Simulation summary

Compound & Case & Theory & Ir-C distance in the transition state (breaking bond) [Å] & Magnitude of the transition state's imaginary frequency (rigid slab) [cm-1] & Net Bader charge on the adsorbate in the transition state [e] & Zero-point correction to the forward barrier [eV] \\
\hline
reaction Ir(EtCp)(CO)2* → Ir(CO)2* + (EtCp)* on Ir(111) precovered with 7.4 O per nm² & in-plane cell area 1.61 nm² & rev-vdW-DF2 & 2.57 & 163 & 0.28 & -0.05 \\